Computed values

binary-encounter-Bethe (BEB) theory on Hartree-Fock orbitals with an ωB97M-V threshold predicts that gaseous Mn(SiH3)(CO)4 (name: tetracarbonyl(silyl)manganese) (remark: not checked against measurements) has a peak total electron-impact ionization cross section of 17.1 Å² and an electron energy at the peak of the ionization cross section of 92 eV.

binary-encounter-Bethe (BEB) theory on G0W0 levels//ωB97X-D3(BJ) gives gaseous SnMeEt (name: ethyl(methyl)tin) (remark: this method missed its lab check) a peak total electron-impact ionization cross section of 14.5 Å².

binary-encounter-Bethe (BEB) theory on Hartree-Fock orbitals with an ωB97M-V threshold gives gaseous BCl2(NEt2) (name: dichloro(diethylamino)borane) (remark: this method missed its lab check) a peak total electron-impact ionization cross section of 19.9 Å².

binary-encounter-Bethe (BEB) theory on Hartree-Fock orbitals with an ωB97M-V threshold gives gaseous BMeBr (name: bromo(methyl)boron) (remark: this method missed its lab check) a peak total electron-impact ionization cross section of 8.92 Å².

binary-encounter-Bethe (BEB) theory on Hartree-Fock orbitals with an ωB97M-V threshold gives gaseous ScH(OiPr)2 (name: hydridodiisopropoxoscandium) (remark: not checked against measurements) a peak total electron-impact ionization cross section of 22.3 Å² and an electron energy at the peak of the ionization cross section of 79 eV.

binary-encounter-Bethe (BEB) theory on G0W0 levels//ωB97X-D3(BJ) predicts that gaseous Zr(SiH3)4 (name: tetrakis(silyl)zirconium) (remark: not checked against measurements) has a peak total electron-impact ionization cross section of 25.3 Å² and an electron energy at the peak of the ionization cross section of 56 eV.

binary-encounter-Bethe (BEB) theory on G0W0 levels//ωB97X-D3(BJ) gives gaseous Cr(CO)5(OH2) (name: aquapentacarbonylchromium) (remark: not checked against measurements) a peak total electron-impact ionization cross section of 22.5 Å² and an electron energy at the peak of the ionization cross section of 92 eV.

binary-encounter-Bethe (BEB) theory on Hartree-Fock orbitals with an ωB97M-V threshold gives gaseous GeCl2(OtBu) (name: (tert-butoxo)dichlorogermanium) (remark: this method missed its lab check) a peak total electron-impact ionization cross section of 20.2 Å².

binary-encounter-Bethe (BEB) theory on G0W0 levels//ωB97X-D3(BJ) gives gaseous (COF)2 (name: oxalyl fluoride) (remark: this method missed its lab check) a peak total electron-impact ionization cross section of 7.85 Å².

binary-encounter-Bethe (BEB) theory on G0W0 levels//ωB97X-D3(BJ) gives gaseous AsCl2(NHMe) (name: dichloro(methylamino)arsine) (remark: this method missed its lab check) a peak total electron-impact ionization cross section of 16.3 Å².

binary-encounter-Bethe (BEB) theory on Hartree-Fock orbitals with an ωB97M-V threshold gives gaseous SnH3(NH2) (name: amidotrihydridotin) (remark: this method missed its lab check) a peak total electron-impact ionization cross section of 7.74 Å².

binary-encounter-Bethe (BEB) theory on Hartree-Fock orbitals with an ωB97M-V threshold gives gaseous SeMe(NEt2) (name: (diethylamido)(methyl)selenium) (remark: this method missed its lab check) a peak total electron-impact ionization cross section of 20.0 Å².

binary-encounter-Bethe (BEB) theory on G0W0 levels//ωB97X-D3(BJ) predicts that gaseous Ga(NH2)(NHtBu)2 (name: amidobis(tert-butylamido)gallium) (remark: this method missed its lab check) has a peak total electron-impact ionization cross section of 34.6 Å².

binary-encounter-Bethe (BEB) theory on Hartree-Fock orbitals with an ωB97M-V threshold gives gaseous SnCl2(thf) (name: dichloro(tetrahydrofuran)tin) (remark: this method missed its lab check) a peak total electron-impact ionization cross section of 21.0 Å².

binary-encounter-Bethe (BEB) theory on G0W0 levels//ωB97X-D3(BJ) predicts that gaseous AlF3(SMe2) (name: (dimethyl sulfide)trifluoroaluminium) (remark: this method missed its lab check) has a peak total electron-impact ionization cross section of 14.7 Å².

binary-encounter-Bethe (BEB) theory on Hartree-Fock orbitals with an ωB97M-V threshold predicts that gaseous MgF(OH) (name: fluoro(hydroxo)magnesium) (remark: this method missed its lab check) has a peak total electron-impact ionization cross section of 5.27 Å².